Simulation summary

crystal; space group; system; method; remark; result
AlB3P4; R3m; neutral B vacancy (site 2 of 3), 32-atom cell; DFT (PBEsol); -; density of states within about 0.4 eV of the Fermi energy 0.202 states/eV per atom
tetragonal HfTi3N4; I4/mmm, No. 139; neutral N vacancy (next to 2 Hf and 4 Ti), simulation box of 32 atoms; MS-B86bl; -; density of states within about 0.4 eV of the Fermi energy 0.416 states/eV per atom
tetragonal KAg2PSe4; I-42m, No. 121; (100)-oriented surface, slab thickness = 6.8 Å; DFT (PBEsol); -; calculated band-gap energy 1.2 eV
MgCd3Hg3Te7; Cm; -; r2SCAN0; -; "calculated widest gap in the density of states around E_F 1.661 eV; calculated gap between the highest occupied and lowest unoccupied levels 1.661 eV"
MgZrPdCu; F-43m; (110) surface, 6.8 Å film; DFT (PBEsol); doubtful; density of states within about 0.2 eV of the Fermi energy 0.633 states/eV per atom
monoclinic TiSe2; C2/m, No. 12; Ti-site In, 1 out of 12; HSE06+D3(BJ); -; density of states within about 0.4 eV of the Fermi energy 0.127 states/eV per atom
Mg3Pt3Al2; P63/mcm; neutral Mg-on-Pt antisite, 32-atom cell; BEEF-vdW; -; density of states within about 0.4 eV of the Fermi energy 0.337 states/eV per atom
tetragonal KAgC2; P42/mmc, No. 131; -; rMS-RPBEl; -; harmonic average of the effective mass of holes over crystal directions 2.402 m0
orthorhombic Sr2CeO4; Pbam, No. 55; (100)-oriented surface, slab thickness = 9.1 Å; r2SCAN+D3(BJ); doubtful: it includes the strain energy of another functional's geometry; surface energy γ 1.4 J m-2
tetragonal WRu2Ga; P4/mmm, No. 123; -; PET-OMAD-S (machine-learned potential); -; "shear modulus (VRH average) 104.0 GPa; aggregate Young's modulus Y (VRH) 276.0 GPa; elastic modulus C11 355.6 GPa; elastic modulus C12 232.2 GPa; elastic modulus C13 224.5 GPa; elastic modulus C33 328.4 GPa"
Sc3Rh4Cu; R-3m; -; DFT (PBEsol); -; ΔH_f -0.8 eV per atom
cubic SnPtGe; F-43m, No. 216; Ge-site Bi, 1 out of 8; r2SCAN+SOC; doubtful: it includes the strain energy of another functional's geometry; ΔE_sub 0.9 eV